Calculated properties

PBEsol+D3(BJ)+SOC predicts that a sheet of SnSTe in P3m1 (2 layers) has a density of states within about 0.2 eV of the Fermi energy of 0.337 states/eV per atom.

PET-OMAD-S+D3(BJ) (machine-learned potential) predicts that the gallium aluminum phosphide Ga3Al2P5 in R3m has a volume per atom of 19.7 Å^3/atom.